DFT results

Task: estimate the DFT (LDA) result for ZrCl4 (space group P2/c) (remark: doubtful).
Answer: directionally averaged hole effective mass (harmonic mean) 1.367 m_0